Simulation summary

crystal; space group; case; theory; remark; lowest zone-centre optic mode frequency (negative when imaginary) [cm^-1]
ordered Hf0.25Zr0.75O2; No. 25; -; PET-MAD-S 1.6+D3(BJ) (machine-learned potential); -; 77.62
cubic SrTiO3; Pm-3m; +1.5% uniaxial strain along [111], other dimensions held; LDA; doubtful; -97.44
AgCu2Sn; No. 187; -; GGA-PBEsol; -; 69.14
ZrS2; No. 164; -; PBE+D3(BJ); -; 156.9